Compound & Space group & Case & Theory & Result \\
\hline
Zr4Ir3Co & Pm & - & DFT-PBEsol & mean density of states in a window of roughly ±0.4 eV centred on E$_F$ 0.669 states/eV per atom \\
cubic Fe$_3$Ge & Pm$\bar{3}$m & substitutional iridium impurity at the germanium site, 1 out of 8 & optB86b-vdW & mean density of states in a window of roughly ±0.4 eV centred on E$_F$ 0.961 states/eV per atom; spin polarization near E$_F$ -28.98 %; net μ$_{spin}$ per cell 50.52 μ_B; max. atomic spin moment m$_s$ 2.166 μ_B \\
tetragonal Co$_4$ZrP$_2$ & P4$_2$/mnm & - & BEEF-vdW & mean density of states in a window of roughly ±0.4 eV centred on E$_F$ 1.043 states/eV per atom; spin polarization near E$_F$ -12.64 %; max. atomic spin moment m$_s$ 0.395 μ_B \\
cubic Ir$_2$Si & Fm$\bar{3}$m & substitutional arsenic impurity at the silicon site, 1 out of 8 & DFT-r2SCAN & mean density of states in a window of roughly ±0.4 eV centred on E$_F$ 0.720 states/eV per atom \\